Computed values

Q: What does r²SCAN give for the Σ75 (7-51)[11-2] symmetric tilt grain boundary in rock-salt MgO (remark: from thin grains and few k-points, so it can be tenths of an eV off; the two grains' band edges are offset, which narrows the gap)?
A: The highest occupied level minus bulk valence band maximum is 0.33 eV and the lowest unoccupied level with respect to the bulk conduction band bottom is -0.95 eV.